DFT results

According to PBEsol ΔSCF on r2SCAN+rVV10 geometries, a surface Co atom (bonded to 9 Co, and to N of the adsorbate; 0.1 Å above the adsorbate-free surface's top heavy atom; one of 3 alike) beside the adsorbed product of the step Ti(NMe2)4 → Ti(NMe2)3* + NMe2* on pristine Co(0001) (at a coverage of 1.19/nm²) (remark: its lab check passed, but had no case like this; the product may have lower forms; about the mean of a spin-split line) has a ΔBE(Co 2p3/2) vs. the substrate peak of -0.09 eV.